Computed values

Within r2SCAN, IrRh₂HfB (No. 123) is found to have a formation energy of -0.78 eV per atom.
Within r²SCAN+rVV10, Cs₂SiIBr₅ (No. 107) is found to have a formation energy of -1.32 eV per atom.
Within r²SCAN+rVV10, C11H7ClN4O (P-1) is found to have a formation energy of -0.01 eV per atom.
Ca₂(BO₃)(OH)·H₂O (No. 1) was studied in r2SCAN, where its formation energy equals -2.27 eV per atom.